Calculated properties

formula & space group & functional & remark & magnetization M [Bohr magnetons per atom] \\
\hline
Y₃ScO₆ (yttrium scandium oxide) & Ia3̄, cubic & DFT-r2SCAN & - & 0.0 \\
MoRhP (molybdenum rhodium phosphide) & Pnma, orthorhombic & DFT-r2SCAN & - & 0.0 \\
NaLuO2 & Fd-3m & DFT-r2SCAN & - & 0.0 \\
Na₃AlBr₆ (sodium aluminum bromide) & R3, rhombohedral & r²SCAN+rVV10 & - & 0.0 \\
Sr₃InRhO₆ (strontium indium rhodium oxide) & R3̄c, rhombohedral & DFT-r2SCAN & - & 0.0 \\
CsCuThTe₃ (cesium copper thorium telluride) & Cmcm, orthorhombic & r²SCAN+rVV10 & - & 0.0 \\
Ce₃ThN₄ (cerium thorium nitride) & Pm3̄m, cubic & DFT-r2SCAN & - & 0.3 \\
La-Pd-Al compound LaPdAl₂ & Cmcm, orthorhombic & DFT-r2SCAN & - & 0.0 \\
LiMo₆S₈ (lithium molybdenum sulfide) & P1, triclinic & DFT-r2SCAN & - & 0.0 \\
CaCuSb (calcium copper antimonide) & P6₃/mmc, hexagonal & DFT-PBE & - & 0.0 \\
CaYSi2 & Pmma & DFT-r2SCAN & - & 0.0 \\
YBiO2Br2 & P21/m & DFT-r2SCAN & - & 0.0 \\
ZnSbAsO₆ & P312, trigonal & DFT-r2SCAN & - & 0.0 \\
TiW₄As₄ (titanium tungsten arsenide) & I4/m, tetragonal & DFT-r2SCAN & - & 0.0 \\
Mg2NF & I41/amd & DFT-r2SCAN & - & 0.0 \\
Ni2IrZn2 & C2/m & DFT-r2SCAN & - & 0.0 \\
AsClF₄ & P1, triclinic & r²SCAN+rVV10 & - & 0.0 \\
BaBe₂O₃ (barium beryllium oxide) & R3̄m, rhombohedral & r²SCAN+rVV10 & - & 0.0 \\
YPI & C2/m, monoclinic & r²SCAN+rVV10 & - & 0.0 \\
2H-AlP & - & DFT-r2SCAN & - & 0.0 \\
elpasolite Cs₂LiLaCl₆ & - & r²SCAN+rVV10 & - & 0.0 \\
Th₂ZnAs₂O₂ & P4̄m2, tetragonal & DFT-r2SCAN & - & 0.0 \\
Sm-Cu-Al compound SmCu₄Al₈ & I4/mmm, tetragonal & BEEF-vdW & 4f moments left out & 0.0 \\
Na₂ZrO₃ (sodium zirconium oxide) & C2/m, monoclinic & r²SCAN+rVV10 & - & 0.0 \\